DFT results

With PBEsol, we obtain for Sc<sub>2</sub>PtGa<sub>3</sub> [P3m1, No. 156] an electronic density of states near the Fermi level (within about 0.2 eV) of 0.564 states/eV per atom, a Hill-averaged shear modulus G<sub>H</sub> of 46.62 GPa, a Young's modulus (Voigt–Reuss–Hill average) of 120.7 GPa, a c<sub>11</sub> of 195.0 GPa, a c<sub>12</sub> of 99.99 GPa and a c<sub>13</sub> of 72.95 GPa.

Calculations on HfTiOS [P6<sub>3</sub>mc, No. 186] with mBEEF yield a V/N of 13.0 Å³ per atom.

With mTASK, we obtain for Cs2Be2PAs [P-6m2] a calculated minimum direct band gap of 2.334 eV.

With HSE06, we obtain for Ca<sub>2</sub>PdPtH<sub>8</sub> [C2/m, No. 12] a calculated E<sub>gap</sub> of 1.76 eV.

With LDA, we obtain for Mn<sub>4</sub>Al<sub>3</sub>Si [P4/mmm, No. 123] (+2.25% biaxial strain in (001), no Poisson relaxation) a calculated E<sub>gap</sub> of 0.00 eV.

Calculations on MgBe<sub>2</sub>Zn<sub>2</sub>Se<sub>5</sub> [R3m, No. 160] with PET-OMAD-S (machine-learned potential) yield a V/N of 20.8 Å³ per atom.

With r²SCAN+D3(BJ), we obtain for ZrTiVS6 [P3m1] (on the lattice of ZrTiSnS6) an electronic density of states near the Fermi level (within about 0.2 eV) of 0.327 states/eV per atom, a spin polarization near the Fermi level of 89.77 % and a largest on-site spin moment of 1.361 Bohr magnetons.

Experiment gives CuAlSe2 (I-42d) a density of 4.7 g/cm³ (chalcopyrite) and a = 5.617, c = 10.92 Å (chalcopyrite, 298 K). Calculations on chalcopyrite copper aluminum diselenide [I-42d, No. 122] with r2SCAN yield a density of 4.776 g/cm^3, an average nearest-neighbor distance ⟨d<sub>NN</sub>⟩ of 2.407 Å, a lattice parameter a of 5.595 Å, a c of 11.04 Å and an average distance between Al and its 4 nearest neighbours of 2.402 Å.

Calculations on LaZnGa2 [R-3m] with PBEsol yield a Θ<sub>D</sub> (elastic) of 303.1 K.

With HSE06, we obtain for Li6YLuAs4 [C2/m] (+3% biaxial strain in the (100) plane) a calculated E<sub>gap</sub> of 0.66 eV.

Experimentally, AgInS2 (chalcopyrite, I-42d) has a band gap of 1.9 eV (298 K, low-temperature form). With HSE06, we obtain for silver indium sulfide (AgInS<sub>2</sub>) [P-4m2, No. 115] a calculated minimum direct band gap of 1.374 eV.

With PET-OMat-S+D3(BJ) (machine-learned potential), we obtain for Mg<sub>2</sub>Cd<sub>3</sub>S<sub>3</sub>Te<sub>2</sub> [R3m, No. 160] (ε_[11-20] = -0.8%, uniaxial) (remark: without LO-TO splitting) a highest Γ-point phonon frequency of 370 cm^-1.

With PBEsol+DMFT, we obtain for Ti<sub>2</sub>ReB<sub>2</sub> [P4/mbm, No. 127] a calculated E<sub>gap</sub> of 0.00 eV.

With PBEsol, we obtain for ThCr2Si2-type BaRu<sub>2</sub>As<sub>2</sub> a compression modulus of 87 GPa.

With PET-OMat-S (machine-learned potential), we obtain for Zr<sub>3</sub>MoRh<sub>2</sub> [P4/mmm, No. 123] a lowest optical-branch frequency at the BZ center (negative for an imaginary mode) of 68.53 cm^-1.

Calculations on Na2HgSiS4 [I-42m] (-3% uniaxial strain along [110]) with r2SCAN yield a strain energy per atom of 4.415 meV/atom and a uniaxial tensile stress (negative in compression) of -1.958 GPa.